First-principles data

- a Si dangling bond (backed by two Si and one O) with added NH2 near the interface of HfO2 on Si(001), 0.6 Å into the Si from interface 2, the lower (001) face of Si against HfO2: r2SCAN meta-GGA (remark: one site in one model; the site was built around H, so may be tight; a lower structure may be missing; the passivant also bonds to other atoms; its depth differs with its charge; not checked against measurements) passivation reaction energy (negative if exothermic) exchanging atoms with N2 molecules and H2 molecules (Fermi level at mid-gap of Si) -2.79 eV, passivation reaction energy (negative if exothermic) from NH3, releasing 1/2 H2 (Fermi level at mid-gap of Si) -1.80 eV